Simulation summary

Calculations on a sheet of SnBiSbTe4 with hybrid DFT (HSE06) (remark: doubtful) yield an ionization potential (IP) of 5.2 eV.

With DFT (LDA), we obtain for MnSb2F12 (P-1) (remark: doubtful) a harmonic mean of the directional hole effective masses of 5.012 m_e.

Calculations on CsCl-type CoSi (Pm-3m) with MACE-MPA-0 (machine-learned potential) yield a mean atomic volume of 10 Å³/atom.

Measurements on AlSb (F-43m) find a = 6.14 Å (300 K) and a density of 4.26 g/cm³ (cubic, 298 K). With DFT (PBEsol), we obtain for AlSb (F-43m) a lattice parameter along the a axis of 6.168 Å, a density ρ of 4.210 g cm⁻³, a mean distance to the closest neighbouring atom of 2.671 Å and a separation of the closest pair of atoms of 2.671 Å.

With DFT (PBEsol), we obtain for the (11-20) surface of SnGe (P63mc) (6.5 Å film, hydrogen-capped) a theoretical VBM–CBM gap of 1.7 eV.

Calculations on a (001)-oriented surface of perovskite CaSnO3 (film thickness 5.6 Å) with DFT (LDA) (remark: doubtful: it includes the strain energy of another functional's geometry) yield a γ_surf of 1.4 J/m^2.

Calculations on a neutral Si-on-Sn antisite (next to 4 Sn) in SiSn (P3m1) (24-atom cell) with DFT (r2SCAN) yield a DOS within ~0.4 eV of E_F of 0.114 states/eV per atom.

Calculations on ordered Hf0.5Ti0.5S0.5Se1.5 (P3m1) with r2SCAN+rVV10 yield a DOS within ~0.4 eV of E_F of 0.141 states/eV per atom.